rhodochrosite (manganese(II) carbonate), (10-10)-plane biaxial strain: -1.5%, cell clamped out of plane | DFT-PBE | net magnetization: 0.0 Bohr magnetons per atom
silver gallium telluride (AgGaTe2) (I-42d) | PBE0 | calculated min. direct gap: 1.535 eV [experimental value: band gap = 1.32 eV (chalcopyrite, 298 K, direct)]
Li2TaNbO6 (R3), ε_biax = +1% in the (0001) plane | HSE06@PBE | calculated band gap: 5.4 eV
Hf3TiSi8 (C222), +1% biaxial strain in the (001) plane | PET-MAD-S 1.6 (machine-learned potential) | mean atomic volume: 16 Å³ per atom
BiFeO3 (R3c), spins ferromagnetic | DFT-r2SCAN | net magnetization: 0.9 Bohr magnetons per atom [experimental value: BiFeO3 (perovskite): saturation moment per atom = 0.01 μB (in a saturating field, 5 K, weak ferromagnetism of canted antiferromagnet, epitaxial film, SQUID magnetometry)]
ordered Ge0.75Si0.25O2 (Cmmm), ε_biax = +1% in the (100) plane | PET-OMat-S (machine-learned potential) | mean atomic volume: 9 Å³ per atom
Ba2HfRuO6 (P4/mmm), ε_biax = -0.8% in the (001) plane | DFT (LDA) (remark: not the ground state) | density of states N(E) averaged over approximately EF ± 0.2 eV: 0.451 states/eV per atom | near-EF spin polarization: 2.22 % | maximum local spin moment: 0.072 Bohr magnetons
B2 cesium chloride, at p = 1 GPa | GW (G0W0 from LDA) | calculated band gap: 7.9 eV [experimental value: CsCl (Pm-3m) at ambient pressure: band gap = 8.2 eV]